Simulation summary

1. Nb2MnSi2 in P4/mbm, (100) surface, 6.3 Å film: PBEsol+DMFT (remark: not the ground state) largest screened d-shell local moment in the paramagnetic phase 3.235 μ_B, largest instantaneous d-shell magnetic moment 3.468 μ_B
2. Nb4RhPt3 in P4/mmm, (110) surface, 3.9 Å film: r²SCAN E_surf 2.4 J/m2
3. MgHgZn4S6 in P3m1, No. 156, neutral antisite Hg on the Zn sublattice (site 1 of 4), 36-atom cell, from the pure elements: PBEsol energy of formation 1.3 eV
4. Ca6PtO8 in Fm-3m, No. 225: PBEsol strong-absorption onset (α = 10 μm⁻¹) 3.739 eV, reflectivity R(λ = 589 nm) 14.44 %, refractive index at 589 nm 2.226, extinction coefficient κ (λ = 589 nm) 0.003, refractive index at 193 nm 1.410, extinction coefficient κ (λ = 193 nm) 0.668